C substituting for Si at the Σ5 (310)[001] symmetric tilt grain boundary in fluorite CoSi2, 1.12 solutes per nm² of boundary by DFT-r2SCAN (remark: a lower structure may exist) -> shortest C-Co distance 1.89 Å, shortest C-Si distance 2.07 Å, Bader charge of the C solute -1.29 e, expansion normal to the boundary, relative to the clean one -0.06 Å
Co [#225], vacancy-trapped carbon, ferromagnetic phase, 5 Co in the first coordination shell of C by RPBE -> shortest C-Co distance 1.85 Å, distance of C from the nearest ideal Co site (a vacated one) 1.67 Å